1. Co(VO)2(PO4)2·4H2O (P-1, #2): r2SCAN+U hole mass (at 6° from [1−10]) 24 m_e, hole mass (at 7° from [110]) 35 m_e
2. Y2S6O21 (P-1, #2): r2SCAN hole mass (at 6° from [110]) 24 m_e
3. C12H12N2S2 (P21/c, #14): r2SCAN+rVV10 hole mass (along a) 2.3 m_e, hole mass (along b) 3.1 m_e
4. TlRbGeO2S (P-1, #2): r2SCAN hole mass (at 7° from a) 0.24 m_e, hole mass (at 7° from the normal to the ac plane) 6.4 m_e, hole mass (at 8° from the normal to the ab plane) 35 m_e
5. TiGe2O6 (C2/c, #15): r2SCAN hole mass (along b) 2.0 m_e, hole mass (along c) 2.6 m_e, hole mass (normal to the bc plane) 22 m_e
6. BiGa3B4O12 (R32, #155): r2SCAN hole mass (in the ab plane) 1.6 m_e, hole mass (along c) 5.7 m_e
7. VSn3Ba4O12 (I4/mmm, #139): r2SCAN+U hole mass (in the ab plane) 4.3 m_e, hole mass (along c) 4.7 m_e
8. HfSc3Ag3Te8 (R-3m, #166): r2SCAN+rVV10 hole mass (in the ab plane) 0.18 m_e, hole mass (along c) 0.98 m_e
9. TcBa2F8 (C2/m, #12): r2SCAN hole mass (at 4° from c) 12 m_e
10. Sr4Bi2O (P21/m): r2SCAN+rVV10 hole mass (at 7° from [10−1]) 0.17 m_e, hole mass (at 21° from the normal to the bc plane) 1.4 m_e, hole mass (along b) 1.8 m_e
11. Li2MnVP4O14 (P1, #1): r2SCAN+U hole mass (at 16° from a) 4.6 m_e, hole mass (at 12° from [1−11]) 13 m_e
12. C22H26O4 (P-1, #2): r2SCAN+rVV10 hole mass (at 14° from a) 3.3 m_e, hole mass (at 18° from the normal to the ac plane) 30 m_e
13. C17H15N2O2 (Cc): r2SCAN+rVV10 hole mass (along b) 7.3 m_e, hole mass (along c) 22 m_e
14. ULiCsCl6 (P312, #149): r2SCAN+U hole mass (in the ab plane) 36 m_e
15. Rb2GdTbS4 (P-3m1): r2SCAN+rVV10 hole mass (in the ab plane) 0.78 m_e, hole mass (along c) 40 m_e
16. Ca2SrRb3Cl9 (P-3m1, #164): r2SCAN+rVV10 hole mass (in the ab plane) 2.4 m_e, hole mass (along c) 2.7 m_e
17. CrCaF5 (Immm, #71): r2SCAN+U hole mass (along c) 29 m_e, hole mass (along b) 34 m_e
18. K2Nb3Cl9 (C2/m): r2SCAN+rVV10 hole mass (at 15° from the normal to the bc plane) 5.8 m_e, hole mass (along b) 7.0 m_e, hole mass (at 15° from c) 19 m_e
19. caesium platinide (P63/mmc, #194): r2SCAN hole mass (in the ab plane) 14 m_e, hole mass (along c) 4.2 m_e
20. KNi3AlSi3O12H2 (P1, #1): r2SCAN+U hole mass (at 10° from a) 2.2 m_e, hole mass (at 13° from the normal to the ac plane) 2.4 m_e
21. C8H9F2N3O4 (P21): r2SCAN+rVV10 hole mass (along b) 2.6 m_e, hole mass (at 3° from a) 6.5 m_e
22. PbSr3Se4 (Pmmm, #47): r2SCAN+rVV10 hole mass (along b) 0.21 m_e, hole mass (along c) 1.1 m_e, hole mass (along a) 1.9 m_e
23. Fe7Ba2O18 (P-1, #2): r2SCAN+U hole mass (at 4° from [101]) 0.73 m_e, hole mass (at 19° from the normal to the ac plane) 1.4 m_e, hole mass (at 13° from [1−1−1]) 12 m_e
24. Ra3Cm2MoO9 (P-3m1, #164): r2SCAN hole mass (in the ab plane) 5.9 m_e, hole mass (along c) 5.6 m_e
25. RhLa3O6 (R-3, #148): r2SCAN hole mass (in the ab plane) 10 m_e, hole mass (along c) 9.7 m_e
26. C21H28Cl6O3 (P1): r2SCAN+rVV10 hole mass (along a) 10 m_e
27. Ga2CaAs2 (P63/mmc, #194): r2SCAN hole mass (in the ab plane) 0.39 m_e, hole mass (along c) 0.057 m_e
28. Sb2SeS2 (R-3m): r2SCAN+rVV10 hole mass (in the ab plane) 0.60 m_e, hole mass (along c) 0.51 m_e
29. Bi5O7F (P-1, #2): r2SCAN+rVV10 hole mass (at 3° from a) 1.0 m_e, hole mass (at 6° from b) 4.0 m_e, hole mass (normal to the ab plane) 12 m_e
30. ScAg5F8 (C2, #5): r2SCAN hole mass (at 10° from c) 14 m_e, hole mass (along b) 16 m_e
31. HgCu2SiSeS3 (Cm, #8): r2SCAN hole mass (normal to the bc plane) 0.48 m_e, hole mass (along b) 1.4 m_e, hole mass (along c) 1.9 m_e
32. barium sulphite (Pm, #6): r2SCAN hole mass (at 2° from a) 1.9 m_e, hole mass (at 2° from the normal to the ab plane) 4.8 m_e, hole mass (along b) 5.2 m_e